Calculated properties

PdMn2Tl3Cl9 in P-3m1
functional: r2SCAN+U+rVV10
hole mass (in the ab plane): 5.4 m_e

GeOF2 in P2_1
functional: r2SCAN+rVV10
mean Bader charge (Ge): 2.65 e
mean Bader charge (O): -1.24 e
mean Bader charge (F): -0.70 e